* reaction AlH(CH3)2* → AlH(CH3)* + CH3* on Al/Rh-terminated RhAl(110) precovered with 11.9 F per nm², surface cell area 1.01 nm²: harmonic transition-state theory on rev-vdW-DF2 (remark: this method missed its lab check on clean surfaces' barriers; the layer has a lower arrangement that the search missed; the surface itself rearranges; may include a further rebuilding of the surface; may be too fast, as any rise to the separated fragments isn't counted) log10 of the reactive sticking coefficient at 300 °C, neglecting site blocking by the layer 0.0
* reaction Ni(acac)2* → Ni(CH3C(O)CHC(CH2)O)(acac)* + H* on Ni/Si-terminated NiSi(111) precovered with 2.6 H per nm², 1.54 nm² cell, acac: acetylacetonate: rev-vdW-DF2 zero-point energy contribution to the forward activation barrier -0.13 eV
* monoclinic HfO2 (space group P21/c), Sc on Hf's site next to a vacancy of O, on the O site with 4 Hf neighbours at a mean 2.20 Å, net spin 0 μB at charge -1 and 1 μB at charge -2: r2SCAN (remark: the pair isn't bound at some charges; one charge would lose its carrier to a band) configuration coordinate displacement ΔQ for the -1/-2 transition 1.99 amu^½ Å, maximum atomic displacement between charge states -1 and -2 0.08 Å
* isolated Ag adatom on the bare RuO2(110) surface: transition-state theory on RPBE with rev-vdW-DF2's prefactor (remark: the same calculation in r2SCAN+rVV10 missed its lab check on barriers; the search for paths was incomplete; the slab's magnetism may be an artefact; the prefactor is assumed, and may be tenfold off) jump rate per path in the next-easiest direction after the easiest at 25 °C 1.4e+07 s⁻¹, jump rate per path in the next-easiest direction after the easiest at 100 °C 1.6e+08 s⁻¹, jump rate per path in the next-easiest direction after the easiest at 250 °C 2.6e+09 s⁻¹, jump rate per path in the next-easiest direction after the easiest at 400 °C 1.2e+10 s⁻¹
* tetragonal (P42/nmc) Hf0.5Zr0.5O2 with La on 6.25% of the cation sites and H on 3.12% of the anion sites, stress-free, one quasi-random Hf15Zr15La2O62H2 cell: r²SCAN+rVV10 volume per cation site 33.97 Å^3
* unsupported (001) slab of rutile TiO2 (space group P42/mnm) containing 10 cation layers, oxygen added in peroxide form, 3 O per side in a 84 Å² (2×2) cell: r²SCAN+rVV10 (remark: not checked against measurements) surface stress σ_s parallel to the 9.17 Å side of the cell (+ tensile, − compressive) -0.15 N/m, surface stress ⊥ 9.17 Å cell edge (+ tensile, − compressive) 0.27 N/m, shear surface stress along the 9.17 Å cell edge (absolute value) 0.06 N/m
* melt-quenched amorphous InGaZnO4 (quench rate 3 K/ps), O atom (bonded to 2 In, 1 Ga and 1 Zn; 2.78 Å from the defect) at an O vacancy holding two H (charge 0; as two H on metals; the missing O was bonded to 2 In and 2 Zn; nearest metals In at 2.0 Å, Zn at 2.0 Å, Zn at 2.2 Å, In at 2.7 Å and Ga at 3.3 Å): LAK on r²SCAN geometries (remark: such values missed their lab check; a learned potential made the glass) ¹⁷O quadrupole coupling C_Q (eQV_zz/h) -2.79 MHz
* a-In-Ga-O (cation ratio In:Ga = 1:2), O atom (bonded to 1 In and 2 Ga; 3.50 Å from the defect) at interstitial H (charge +1; as a hydroxyl; nearest metals Ga at 2.3 Å, Ga at 2.4 Å, In at 2.5 Å, Ga at 3.0 Å and In at 3.0 Å): LAK on r²SCAN geometries (remark: such values missed their lab check; a learned potential made the glass) ¹⁷O quadrupole coupling C_Q (eQV_zz/h) 4.93 MHz
* germanium (Ge), Bi-S pair (Bi_Ge–S_Ge), lattice parameters fixed at measured values, defect charge 0, total spin 1/2, approximate point group Cs: DD-PBE0 on HSE06 geometries (remark: this charge is never the stable one; sensitive to the k-mesh) sum of Bi atomic spin populations 0.02 electrons, sum of Ge atomic spin populations 0.85 electrons, sum of S atomic spin populations 0.12 electrons
* initially bare Si(100), with buckled dimers (p(2×2)), after adsorbing 5.1 I per nm², 1.18 nm² cell: HSE06//r²SCAN+rVV10 (remark: r2SCAN+rVV10 missed its lab check on level shifts) highest occupied energy level in the top half of the slab with respect to vacuum -5.79 eV, E_CBM − E_vac for the slab's top half -4.41 eV
* gallium nitride (GaN), Mn-N pair (Mn_Ga–N_i), charge -1, spin 2, about Cs symmetry, nucleus: Ga with 4 N at 1.85 to 1.94 Å, 3.36 Å from the atom with the most spin, mean of 2 alike: HSE06 ⁶⁹Ga quadrupolar coupling constant C_Q -15.9 MHz, quadrupole asymmetry parameter 0.42, ∫(ρ↑ − ρ↓) dV over the atom's Voronoi cell 0.002 electrons, PAW-sphere s spin population of the atom 0.003 electrons, N_p↑ − N_p↓ in the atom's PAW sphere 0.003 electrons, integrated d spin density inside the atomic PAW sphere -0.002 electrons
* amorphous oxide with a metal composition of In:Ga:Zn = 1:4:1, O atom (bonded to 1 In and 2 Ga; 2.75 Å from the defect) at an O vacancy (charge +2; the missing O was bonded to 1 In, 2 Ga and 1 Zn; nearest metals In at 2.4 Å, Ga at 2.5 Å, Zn at 2.7 Å, Ga at 2.8 Å and Zn at 3.2 Å): HSE06 on r²SCAN geometries (remark: such values missed their lab check; a learned potential made the glass; includes a lasting rearrangement of the glass; the sign means little, as η is near 1) ¹⁷O quadrupole coupling C_Q (eQV_zz/h) 4.98 MHz
* the product complex of the gas-phase ligand exchange MoH(O)2Br + SiH4 → MoH2(O)2 + SiH3Br, singlet: r²SCAN-D4//ωB97X-D3(BJ) (remark: not checked against measurements) relative enthalpy ΔH at 298 K (isolated reactants taken as zero) 38.6 kJ mol⁻¹
* CH3CH2CHC(a) → CH3CHCHC(a) + H(a) on CoSi2(110)-Co/Si: optB88-vdW//rev-vdW-DF2 (remark: the same calculation in rev-vdW-DF2 missed its lab check) energy barrier for the surface reaction from the adsorbed initial state 1.13 eV
* reaction 3 MoO2Br2(g) + 8 CH3OH(g) → Mo(s) + 2 MoOBr3(g) + 8 HCHO(g) + 4 H2(g) + 4 H2O(g): ωB97M-V with measured sublimation enthalpies (remark: this method missed its lab check) enthalpy of reaction at 298 K 6.12 eV
* amorphous In-Ga-Zn oxide (In:Ga:Zn = 3:1:1), O atom (bonded to 1 In and 2 Ga; 2.78 Å from the defect) at an O vacancy holding two H (charge +2; as one H on metal and a hydroxyl; the missing O was bonded to 2 In and 1 Ga; nearest metals Ga at 1.7 Å, In at 2.3 Å, In at 2.9 Å, In at 3.3 Å and Zn at 3.4 Å): HSE06 on r²SCAN geometries (remark: such values missed their lab check; a learned potential made the glass; includes a lasting rearrangement of the glass) ¹⁷O quadrupole coupling C_Q (eQV_zz/h) 3.19 MHz
* aluminum nitride (AlN), Sc-H pair (Sc_Al–H_i), most stable configuration of each charge state: DD-r²SCAN (remark: not checked against measurements) lowest eigenvalue of the elastic dipole tensor in charge state +1, with the Fermi level at the VBM (positive for lattice expansion) 9.6 eV, elastic dipole tensor, middle principal component, q = +1, E_F at VBM, positive if the defect expands the lattice 10.9 eV, maximum principal elastic dipole, charge +1, E_F − E_VBM = 0 (positive for expansion) 15.3 eV
* titanium silicon carbide (Ti3SiC2) (space group No. 194), Ag incorporated on the C sublattice: optB86b-vdW on r²SCAN geometries (remark: not checked against measurements) dissolution energy of Ag with bulk Ag and diamond as reference states 6.44 eV
* a single Sn adatom on bare TiN(111), ending in Ti: r²SCAN+rVV10 (remark: this method missed its lab check on metal adatoms; the slab's magnetism may be an artefact) adsorption energy referenced to the isolated gas-phase atom (negative if bound) -4.528 eV
* α-cristobalite SiO2(101) with 4.9 single silanols per nm², band of the Si-O stretch of OH bonded to Hf and Si (mixed with the torsion of OH bonded to Si; 2 modes per cell) at the reacting site before the step Hf-O-H* + ZrCl4 → Hf-O-ZrCl3* + HCl (earlier: HfCl4 binds at O-H and loses Cl as HCl, then H2O replaces the grafted group's Cl with OH, releasing HCl (three times)), 1.6 nm² cell: PBEsol ⟨d⟩ of the stretching bonds 1.679 Å
* N diffusion along the coherent interface of Ir(111) with Ru(0001), matched at 1:1 surface cells, rotated by 0°, Ru strained by 0.5% and 0.5%: r2SCAN (remark: this method missed its lab check; an idealized interface) activation energy for diffusion along [-101] (including any defect formation energy) 1.68 eV, activation energy for diffusion along [1-21] (including any defect formation energy) 1.68 eV, activation energy in the easiest direction minus the bulk value -0.58 eV, minimum Q_gb plus segregation energy, relative to lattice diffusion -1.32 eV
* amorphous In-Zn oxide (In:Zn = 1:1), O atom (neighbours Zn at 1.98 Å (which has 4 O), Zn at 1.99 Å (4 O), Zn at 2.04 Å (4 O), In at 2.24 Å (5 O)), defect-free, quenched sample 7, 1 eV broadening, energy scale calibrated to ZnO's measured peak: LAK with a full core hole on r²SCAN geometries (remark: such values missed their lab check; a learned potential made the glass) oxygen K-edge XAS onset (0.25 Mb cross-section threshold) 531.88 eV, center of gravity of the O K-edge absorption from 528 to 548 eV 538.39 eV, position of the 1st of 3 absorption peaks at the O K edge 533.5 eV, O K-edge photoabsorption peak location (no. 2 of 3) 536.9 eV, O K-edge XANES peak position (peak 3 of 3) 545.0 eV
* N vacancy near the interface of Si3N4 on the polar faces of GaN, 0.8 Å into GaN from interface 2, N-polarity (000-1) face of GaN touching Si3N4, 3 bonds to Ga and 1 to Si: HISS (remark: one site in one model; not converged with the cell's size; the same calculation in HSE06 missed its lab check) trap energy E_T − E_V for the +1/-1 transition, with respect to the GaN valence band 2.64 eV, trap energy E_T − E_V for the -1/-2 transition, with respect to the GaN valence band 3.59 eV, trap energy E_T − E_V for the -2/-3 transition, with respect to the GaN valence band 3.74 eV
* thermal cobaltocene/H2O2 process depositing Co on Co(0001), doses: 10 Pa for 2 s then 100 Pa for 10 s, with 5 s purges: a mean-field microkinetic model on optB88-vdW//rev-vdW-DF2 (worse than guessing on published processes) (remark: this model missed its lab check; the model has no sink for the precursor's carbon, so any that stays limits growth; no growth of Co, with solid C favoured; that may be false, as this functional puts deposition too far uphill) net growth per cycle (GPC) of Co at 100 °C 0.00 atoms/nm², net growth per cycle (GPC) of Co at 200 °C 0.00 atoms/nm²